We ran DFT-PBEsol on a nickel adatom on tungsten (211) and found that its closest W separation at the energetically most favourable adsorption site is 2.36 Å, its height h at the preferred adsorption site, above the top atom of the clean surface is 0.98 Å, its net Bader charge at the lowest-energy adsorption site is -0.39 e and its adatom spin moment magnitude (Hirshfeld) at the preferred adsorption site is 0.00 Bohr magnetons.

We ran r2SCAN+rVV10 on a single Co adatom on a clean WC(0001) slab terminated by W and found that its adatom–W bond length (shortest) at the lowest-barrier diffusion transition state is 2.40 Å, its transition-state height above the clean surface's topmost atom, for the lowest-barrier hop is 1.87 Å, its net atomic charge from Bader analysis at the saddle of the easiest hop is -0.18 e and its absolute Hirshfeld spin moment of the adatom at the saddle point of the easiest hop is 1.97 Bohr magnetons.

We ran rev-vdW-DF2 on one In atom adsorbed on bare β-Mo₂N-type tetragonal W₂N(001) (remark: the surface is metastable, as it has a lower form) and found that its closest W separation at the energetically most favourable adsorption site is 2.90 Å, its height h at the preferred adsorption site, above the top atom of the clean surface is 1.72 Å, its net Bader charge at the lowest-energy adsorption site is -0.01 e and its adatom spin moment magnitude (Hirshfeld) at the preferred adsorption site is 0.00 Bohr magnetons.